First-principles data

Randomly placed Cu atoms on Al sites in CuAl2 (I4/mcm) (2.9 per 100 lattice sites, or 4% of the Al sites) was studied in r2SCAN on PBEsol geometries, where its density of states at the Fermi level equals 0.34 states/(eV atom). Within r2SCAN, an isolated [21̄1̄0] wire in vacuum, 1.54 nm in diameter, of WC (P6̄m2, hexagonal) (W₂₆C₂₆ per period, 52 atoms in total) (remark: magnetic here, unlike the bulk, perhaps spuriously; functionals differ widely on its moments; its moments gain little, and may vanish with more k-points) is found to have a density of states at the Fermi level of 0.271 states/(eV atom). Tungsten atoms randomly occupying tantalum lattice sites in TaC (Fm3̄m, cubic) (2.9 defects per 100 lattice sites, i.e. 6% of the Ta sublattice) was studied in PBEsol, where its density of states at the Fermi level equals 0.33 states/(eV atom). Molybdenum atoms randomly occupying aluminum lattice sites in RuAl (Pm3̄m, cubic) (2.8 defects per 100 lattice sites, i.e. 6% of the Al sublattice) was studied in r2SCAN on PBEsol geometries, where its density of states at the Fermi level equals 0.71 states/(eV atom). Within LDA on PBEsol geometries, randomly placed Rh vacancies in RhSi (Pnma) (12.0 per 100 lattice sites, or 24% of the Rh sites) is found to have a density of states at the Fermi level of 0.34 states/(eV atom). Within r2SCAN, an isolated 0.85 nm thick (100) slab of TiN (Fm3̄m, cubic) (4-atomic-layer-thick film) is found to have a density of states at the Fermi level of 0.586 states/(eV atom). An isolated [111] wire in vacuum, 1.19 nm in diameter, of W (Im3̄m, cubic) (19-atom repeat unit) was studied in PBEsol on rescaled r2SCAN geometries, where its density of states at the Fermi level equals 0.781 states/(eV atom). Randomly placed interstitial B atoms in Rh (Fm-3m) (5.8 per 100 lattice sites) was studied in r2SCAN on PBEsol geometries, where its density of states at the Fermi level equals 1.2 states/(eV atom).